Computed values

Task: estimate the rSCAN result for fluorite magnesium fluoride (-1% uniaxial strain along [110]).
Answer: lowest optical phonon at the zone centre (negative if imaginary) 252.7 cm⁻¹